Calculated properties

formula & space group & case & functional & remark & result \\
\hline
Si,Ti-codoped polar orthorhombic HfO2 (Pca2₁) with 6.25% Si and 6.25% Ti on the cation sites & - & stress-free, one quasi-random Hf28Si2Ti2O64 cell & DFT-PBEsol & the polar phase is strongly distorted & average low-frequency dielectric constant at constant strain 27.1; static dielectric tensor component ε11 at fixed strain, with 1 along the long axis a 20.3; ε22(0), electronic plus ionic, at fixed strain 30.2; static dielectric constant parallel to the polarization axis c at constant strain 30.8 \\
SiHBr3* → SiHBr2* + Br* on the Si-terminated (10-11) surface of hexagonal MoSi2 & - & - & rev-vdW-DF2 & not checked against measurements; the surface itself rearranges; a bond is so stretched that an adsorbate may be little more than its pieces & reaction energy with each species adsorbed separately -1.30 eV \\
ordered Hf0.5Zr0.5O2 & Pc & tantalum–lanthanum complex (Ta_Hf–La_Hf), an ordered alloy, in its lowest form at each charge & DD-r2SCAN & not checked against measurements & V_rel (q = 0) 10.7 Å³; biaxial strain coefficient of the formation energy, (001) plane, tensile strain positive, charge state q = 0 -213 meV/%; dE_f/dε (uniaxial stress ∥ [100], tensile ε > 0, q = 0) -64 meV/% \\
surface-fluorinated (-111)-oriented monoclinic HfO2 (fluorine areal density 18.3 nm⁻²) & - & C atom (bonded to H and 2 C; one of 4 alike) of intact adsorbed benzotriazole, coverage 0.76 per nm² & r2SCAN+rVV10 & the surface is metastable, as it has a lower form; a bond of the surface opens & bond distance R(C–H) 1.08 Å; smallest bonded C–C distance 1.38 Å; maximum bond distance r_max(C–C) 1.40 Å; vertical offset Δz from the highest non-H atom of the pre-adsorption surface 1.7 Å \\